Simulation summary

With binary-encounter-Bethe (BEB) theory on Hartree-Fock orbitals with an ωB97M-V threshold, we obtain for gaseous GeCpCl3 (name: trichloro(cyclopentadienyl)germane) (remark: not checked against measurements) an electron collisional ionisation rate coefficient in a Maxwellian plasma with kT_e = 2 eV of 4.8e-16 m³/s, an electron collisional ionisation rate coefficient in a Maxwellian plasma with kT_e = 3 eV of 4e-15 m³/s, an electron collisional ionisation rate coefficient in a Maxwellian plasma with kT_e = 5 eV of 2.7e-14 m³/s and an electron collisional ionisation rate coefficient in a Maxwellian plasma with kT_e = 10 eV of 1.5e-13 m³/s.